ScNi (Cmcm) by r2SCAN => polycrystalline transverse sound velocity 2.422 km/s, Debye temperature (elastic) 320.1 K
SnGe2Si3N8 (R-3m) by PBEsol => polycrystalline transverse sound velocity 5.678 km/s, Debye temperature (elastic) 877.6 K
ordered IrSi1.5Ge0.5 (Pm) by PET-OMat-S (machine-learned potential) => polycrystalline transverse sound velocity 2.723 km/s, Debye temperature (elastic) 358.8 K
Cs3Ga3Sb2AsH3 (R3) by PBE0-1/3 => polycrystalline transverse sound velocity 2.013 km/s, Debye temperature (elastic) 221.6 K
Cs2Mg3SiAs4 (C222) by PBEsol => polycrystalline transverse sound velocity 2.103 km/s, Debye temperature (elastic) 229.2 K
ordered CaMg1.5Cd0.5Sb2 (Cm) by PET-OMAD-S (machine-learned potential) => polycrystalline transverse sound velocity 2.366 km/s, Debye temperature (elastic) 258.4 K
ordered Mg0.25Cd0.5Zn0.25Te (Cm) by LDA => polycrystalline transverse sound velocity 1.543 km/s, Debye temperature (elastic) 165.0 K
ordered Ba0.5Ca0.5WO4 (I-4) by PET-OMAD-S (machine-learned potential) => polycrystalline transverse sound velocity 2.064 km/s, Debye temperature (elastic) 281.1 K
V3NbCo4 (I4/mmm) by PET-OMat-S (machine-learned potential) => polycrystalline transverse sound velocity 2.828 km/s, Debye temperature (elastic) 409.8 K
La4NiPt3Zn2 (Cm) by PET-OMat-S (machine-learned potential) => polycrystalline transverse sound velocity 1.543 km/s, Debye temperature (elastic) 183.4 K
Mg4TeS2Se (Pmm2) by PET-OMAD-S (machine-learned potential) => polycrystalline transverse sound velocity 2.269 km/s, Debye temperature (elastic) 257.2 K
Al3Cu3Se4S2 (Cm) by PBEsol => polycrystalline transverse sound velocity 2.276 km/s, Debye temperature (elastic) 279.3 K
Ni2MoMgC (P4/mmm) by PBEsol => polycrystalline transverse sound velocity 3.651 km/s, Debye temperature (elastic) 529.4 K
Zn2MgSSe2 (Cm) by PBEsol => polycrystalline transverse sound velocity 2.368 km/s, Debye temperature (elastic) 280.3 K
Zn3Al (R-3m) by PBEsol => polycrystalline transverse sound velocity 1.586 km/s, Debye temperature (elastic) 218.4 K
NbReB2 (Amm2) by HSE06 => polycrystalline transverse sound velocity 4.051 km/s, Debye temperature (elastic) 612.7 K
TaAl (P21/m) by PBEsol => polycrystalline transverse sound velocity 2.430 km/s, Debye temperature (elastic) 319.4 K
NiAsSe (Pmn2_1) by HSE06 => polycrystalline transverse sound velocity 2.643 km/s, Debye temperature (elastic) 342.9 K
ordered Sc3ZnAl1.5In0.5 (I4mm) by PET-MAD-S 1.6 (machine-learned potential) => polycrystalline transverse sound velocity 3.161 km/s, Debye temperature (elastic) 388.0 K
InAlSc2YN5 (Cm) by PBEsol => polycrystalline transverse sound velocity 4.431 km/s, Debye temperature (elastic) 647.8 K
Cu2TlCsBrCl3 (P1) by PET-OMAD-S (machine-learned potential) => polycrystalline transverse sound velocity 0.895 km/s, Debye temperature (elastic) 95.53 K
Al2ScRb3Sb3H3 (R3) by PET-OMat-S (machine-learned potential) => polycrystalline transverse sound velocity 1.678 km/s, Debye temperature (elastic) 181.2 K
PtPdBa2Te2 (Pc) by SevenNet-l3i5 (machine-learned potential) => polycrystalline transverse sound velocity 1.625 km/s, Debye temperature (elastic) 174.7 K
Cu2ZnTiS2Se2 (Fmm2) by PBEsol => polycrystalline transverse sound velocity 1.898 km/s, Debye temperature (elastic) 236.5 K
Al4CSO3 (Cmc2_1) by PBEsol => polycrystalline transverse sound velocity 4.781 km/s, Debye temperature (elastic) 666.3 K
ordered Cd0.2Hg0.6Zn0.2S0.2Te0.8 (Cm) by Stillinger-Weber (force field) => polycrystalline transverse sound velocity 1.571 km/s, Debye temperature (elastic) 167.8 K
Sn4Mn (Fmmm) by r2SCAN => polycrystalline transverse sound velocity 1.933 km/s, Debye temperature (elastic) 218.5 K
ordered LiAl0.5In0.5Se0.5S1.5 (P1) by PET-OMat-S (machine-learned potential) => polycrystalline transverse sound velocity 2.517 km/s, Debye temperature (elastic) 295.9 K
GaAlSb2 (I-42d) by PET-OMAD-S (machine-learned potential) => polycrystalline transverse sound velocity 2.395 km/s, Debye temperature (elastic) 258.3 K
ordered LiCaBr2.5Cl0.5 (P1) by SevenNet-0 (machine-learned potential) => polycrystalline transverse sound velocity 1.625 km/s, Debye temperature (elastic) 177.1 K
InAlAg2MgSr (C2/m) by PET-MAD-S 1.6 (machine-learned potential) => polycrystalline transverse sound velocity 2.068 km/s, Debye temperature (elastic) 240.0 K
AuNaBa2O4 (P4/mmm) by HSE06 => polycrystalline transverse sound velocity 2.560 km/s, Debye temperature (elastic) 331.7 K